Calculated properties

Calculations on a Re_Zr center (4-fold site) in Zr3GeO8 in I-42m (sublattice concentration 1/12) with DFT-LDA (remark: doubtful: it includes the strain energy of another functional's geometry) yield a substitution energy E_sub of 8.69 eV.

Calculations on Sn substituting for In in Ti2InN in P63/mmc (1 in 8) with r2SCAN-L (remark: doubtful: it includes the strain energy of another functional's geometry) yield a substitution energy E_sub of 0.08 eV.

With r2SCAN+rVV10+SOC, we obtain for a Mg_Ti center in TiWRu3Co3 in P-4m2 (sublattice concentration 1/4) a substitution energy E_sub of 2.28 eV.

With HSE06 hybrid DFT, we obtain for a Be_Fe center (site 1 of 2) in Fe3O4 in Amm2 (sublattice concentration 1/18) (remark: doubtful: it includes the strain energy of another functional's geometry) a substitution energy E_sub of -2.32 eV.